DFT results

Q: What does GGA-PBEsol give for a (110)-oriented CaY4Rh5 surface (space group P4/mmm, tetragonal) (slab thickness = 4.8 Å)?
A: The E_vac − E_F is 3.33 eV.

Q: What does GGA-PBEsol give for Pb(Ti) in D019 Ti3In (space group P63/mmc, hexagonal) (sublattice concentration 1/18) (remark: doubtful: the average over energy may be far from the value at the Fermi level itself, and can even change the other way)?
A: The D(E) averaged from about 0.4 eV below to about 0.4 eV above E_F is 1.226 states/eV per atom.

Q: What does PET-OMat-S (machine-learned potential) give for Cu substituting for Fe (next to 4 Fe and 8 Ni) in Fe3Ni5 (space group Cmmm) (1 in 12)?
A: The substitution energy E_sub is 0.21 eV.

Q: What does LDA give for Mg substituting for Si in Hf2Si (space group I4/mcm) (1 in 8) (remark: doubtful: it includes the strain energy of another functional's geometry)?
A: The substitution energy E_sub is 3.78 eV.

Task: estimate the MS-B86bl result for TiRu2Ni3Al4 (space group P4mm, tetragonal) (remark: doubtful: it includes the strain energy of another functional's geometry).
Answer: ΔE_f -0.70 eV atom⁻¹

Task: estimate the GGA-PBEsol result for a (010)-oriented Nb2W2Mo surface (space group Fmm2, orthorhombic) (slab thickness = 9.0 Å).
Answer: D(E) averaged from about 0.2 eV below to about 0.2 eV above E_F 0.790 states/eV per atom

Task: estimate the HSE06 result for Mg6Ir2Rh (space group P-3m1, trigonal) (remark: doubtful: it includes the strain energy of another functional's geometry).
Answer: ΔE_f -0.42 eV atom⁻¹

Task: estimate the PET-MAD-S 1.6 (machine-learned potential) result for neutral V(Se) in Zn4S2SeTe (space group P-4m2, tetragonal) (32-atom supercell, referenced to the pure elements).
Answer: energy of formation 4.07 eV

Task: estimate the PET-OMat-S (machine-learned potential) result for Fe3Co7 (space group P-6m2).
Answer: incompressibility 95 GPa

Task: estimate the HSE06 result for Ir(Zn) in chalcopyrite ZnGeAs2 (sublattice concentration 1/8) (remark: doubtful: it includes the strain energy of another functional's geometry).
Answer: substitution energy E_sub 1.68 eV

Task: estimate the HSE06 result for a (001)-oriented BaIr2 surface (space group P4332, cubic) (slab thickness = 8.4 Å).
Answer: E_vac − E_F 3.29 eV

Task: estimate the r2SCAN+rVV10 result for a (11-20)-oriented RuRhCoAl surface (space group P3m1, trigonal) (slab thickness = 6.8 Å).
Answer: surface formation energy 2.60 J/m2

Task: estimate the r²SCAN result for Ti2Sn (space group I4/mmm, tetragonal).
Answer: unit-cell parameter a 3.471 Å and lattice constant c 9.078 Å

Task: estimate the HSE06 result for a (100)-oriented MgHgSe2 surface (space group Pna21, orthorhombic) (slab thickness = 14.8 Å).
Answer: ionisation energy 6.32 eV

Task: estimate the r²SCAN result for Fe4Co4Ni5 (space group I4/m, tetragonal).
Answer: D(E) averaged from about 0.4 eV below to about 0.4 eV above E_F 0.650 states/eV per atom, spin polarization around the Fermi energy -59.72 % and maximum local spin moment 3.060 μ_B

Q: What does PET-OMat-S (machine-learned potential) give for Sn5Pb3S2Se2Te4 (space group I4mm)?
A: The mean atomic volume is 30.9 A^3/atom.

Task: estimate the r²SCAN result for La2Pd4CuGa3 (space group P-4m2, tetragonal).
Answer: D(E) averaged from about 0.4 eV below to about 0.4 eV above E_F 0.612 states/eV per atom

Task: estimate the GW (G0W0@r2SCAN) result for BaCaPb (space group P4/nmm, tetragonal).
Answer: calculated E_g^dir 0.821 eV

Q: What does r²SCAN give for the (110) surface of TiNb2CN2 (space group I4/mmm) (4.3 Å film)?
A: The surface formation energy is 1.49 J/m2.

Q: What does GGA-PBEsol give for Co2NiGa (space group P4/mmm, tetragonal)?
A: The mean atomic volume is 11.0 A^3/atom.

Task: estimate the GGA-PBEsol result for Ag2AlGaTe4 (space group I-4, tetragonal).
Answer: polycrystalline P-wave velocity 3.583 km/s, transverse acoustic velocity v_T in polycrystalline form 1.766 km/s and Debye temperature from elastic constants 190.2 K

Q: What does r²SCAN give for Ir(Co) (site 1 of 5) in Co5NiCu4 (space group P3m1, trigonal) (20% Ir-doped)?
A: The unit-cell parameter a is 2.544 Å and the mean dopant-site bond length (CN = 12) is 2.614 Å.

Task: estimate the GGA-PBEsol result for CsKPdH2 (space group I4mm, tetragonal).
Answer: electron effective mass 0.36 m0

Q: What does HISS give for a (100)-oriented CoPdNi surface (space group C2/m, monoclinic) (slab thickness = 5.3 Å)?
A: The net magnetization is 1.21 μ_B/atom.